Computed values

Within RPBE ΔSCF on r2SCAN+rVV10 geometries, a surface W atom (bonded to O and 10 W, and to Cl and Mo of the adsorbate; 1.0 Å below the adsorbate-free surface's top heavy atom) beside reacted MoO2Cl2 (split into ClMoO2 (on W) and Cl (on W)) on O-covered W(110) (0.50 ML, threefold sites, 2×1) (at a coverage of 0.88/nm²) (remark: its lab check passed, but had no case like this; other products may be lower) is found to have a W 4f7/2 binding energy (referenced to the Fermi level, calibrated to one measured line) of 31.61 eV and a XPS chemical shift of W 4f7/2 from the substrate component of 0.22 eV.